Calculated properties

1. 4H-silicon carbide, complex of a Mg substitutional on Si and a Mg substitutional on Si (MgSi–MgSi), 4H polytype, charge -1, spin 3/2, on the hexagonal site of Si and the quasi-cubic site of Si, about C1 symmetry, nucleus: Mg with 4 C at 2.05 to 2.17 Å, part of the defect, 2.07 Å from the atom with the most spin: PBEsol on HSE06 geometries local spin population from Voronoi analysis 0.080 electrons
2. monoclinic hafnium oxide, complex of a N substitutional on O and a Sn substitutional on Hf (NO–SnHf), charge +2, spin 1/2, on the O site with 3 Hf at a mean 2.08 Å, about C1 symmetry, nucleus: Hf with 7 O at 2.05 to 2.26 Å, 3.06 Å from the atom with the most spin: PBEsol on HSE06 geometries local spin population from Voronoi analysis 0.007 electrons